Formula	System	Functional	Remark	Result
bare Cu(100)	N atom (in FN; bonded to F, and to 4 Cu of the surface) of reacted NF3 (split into FN (on Cu) and 2 × F (on Cu)), coverage 0.99 per nm²	PBEsol ΔSCF on r²SCAN+rVV10 geometries	its lab check passed, but had no case like this; other products may be lower	BE(N 1s) relative to the Fermi edge with single-line experimental calibration 398.62 eV
α-cristobalite SiO2(101) slab with single (Q3) silanols at a coverage of 4.9 nm⁻²	N atom (in CH6AlN2; bonded to H, N and Al; accepting an H bond from O) of the adsorbed product of the step O-AlMe2* + N2H4 → O-AlMe(NHNH2)* + CH4 (earlier: AlMe3 monomer binds at O-H and loses Me as CH4), coverage 0.61 per nm²	HSE06 ΔSCF on r²SCAN+rVV10 geometries	its lab check passed, but had no case like this; the product may have lower forms	N 1s binding energy (referenced to the vacuum level of the adsorbate-free surface, calibrated to one measured line) 405.11 eV
fluorine-passivated Si(100)-2×1 surface with a single F on every dimer atom	N atom (bonded to 2 C and Ta; one of 4 alike) of intact adsorbed Ta(NMe2)5, coverage 0.85 per nm²	HSE06 ΔSCF on r²SCAN+rVV10 geometries	its lab check passed, but had no case like this; at best metastable, as a reacted form is lower	N 1s binding energy (referenced to the vacuum level of the adsorbate-free surface, calibrated to one measured line) 403.82 eV
pristine Ir(111)	N atom (bonded to 2 C and Zr; one of 2 alike) of intact adsorbed Zr(NEtMe)4, coverage 0.63 per nm²	r²SCAN ΔSCF on r²SCAN+rVV10 geometries	its lab check passed, but had no case like this	BE(N 1s) relative to the Fermi edge with single-line experimental calibration 397.31 eV
bare (-111) surface of monoclinic HfO2	N atom (bonded to 2 C and Si) of intact adsorbed SiH(NMe2)3, coverage 0.76 per nm²	PBEsol ΔSCF on r²SCAN+rVV10 geometries	its lab check passed, but had no case like this	N 1s binding energy (referenced to the vacuum level of the adsorbate-free surface, calibrated to one measured line) 403.54 eV
TiN(111), with a full layer of NH in the places of the next N	surface N atom (bonded to 3 Ti; accepting an H bond from N; 0.1 Å above the adsorbate-free surface's top heavy atom) beside reacted NF3 (split into F2HN (with H from the slab, with no bond to the surface) and F (on Ti)), coverage 1.08 per nm²	RPBE ΔSCF on r²SCAN+rVV10 geometries	its lab check passed, but had no case like this; an idealized termination; other products may be lower	BE(N 1s) relative to the Fermi edge with single-line experimental calibration 395.85 eV; XPS chemical shift of N 1s from the substrate component -1.37 eV
hydroxylated monoclinic ZrO2(-111) surface (4.5 bridging OH/nm²)	N atom (bonded to 2 C and Hf; one of 2 alike) of intact adsorbed Hf(NEtMe)4, coverage 0.75 per nm²	HSE06 ΔSCF on r²SCAN+rVV10 geometries	its lab check passed, but had no case like this; at best metastable, as a reacted form is lower; a bond of the surface opens	N 1s binding energy (referenced to the vacuum level of the adsorbate-free surface, calibrated to one measured line) 401.81 eV
(10-10) face of beta-Si3N4 bearing 4.5 NH2 and 4.5 NH species per square nanometre	surface N atom (bonded to 3 H and Si; donating an H bond to Br, donating 2 H bonds to N; level with the adsorbate-free surface's top heavy atom) beside reacted HBr (split into Br (with no bond to the surface) and H (on N)), coverage 0.76 per nm²	PBEsol ΔSCF on r²SCAN+rVV10 geometries	its lab check passed, but had no case like this; other products may be lower	N 1s binding energy (referenced to the vacuum level of the adsorbate-free surface, calibrated to one measured line) 404.16 eV; XPS chemical shift of N 1s from the substrate component 2.69 eV
clean Si0.5Ge0.5(100)-p(2×2) with buckled dimers	N atom (bonded to 3 Si, and to Si of the surface) of intact adsorbed trisilylamine, coverage 0.82 per nm²	r²SCAN ΔSCF on r²SCAN+rVV10 geometries	its lab check passed, but had no case like this; one random arrangement of the alloy; at best metastable, as a reacted form is lower	N 1s binding energy (referenced to the vacuum level of the adsorbate-free surface, calibrated to one measured line) 404.15 eV
bare GaN(10-10)	surface N atom (bonded to 3 Ga, and to Ge of the adsorbate; level with the adsorbate-free surface's top heavy atom) beside reacted GeH4 (split into GeH3 (on N) and H (on Ga)), coverage 1.01 per nm²	r²SCAN ΔSCF on r²SCAN+rVV10 geometries	its lab check passed, but had no case like this; other products may be lower	N 1s binding energy (referenced to the vacuum level of the adsorbate-free surface, calibrated to one measured line) 402.37 eV; XPS chemical shift of N 1s from the substrate component 0.58 eV; N 1s BE shift from the substrate line (initial-state part only) 0.32 eV; core-hole screening contribution to the N 1s BE shift relative to the substrate signal 0.26 eV
pristine W(110)	N atom (bonded to 2 H and C, and to W of the surface) of intact adsorbed BuNH2, coverage 0.88 per nm²	RPBE ΔSCF on r²SCAN+rVV10 geometries	its lab check passed, but had no case like this	BE(N 1s) relative to the Fermi edge with single-line experimental calibration 400.01 eV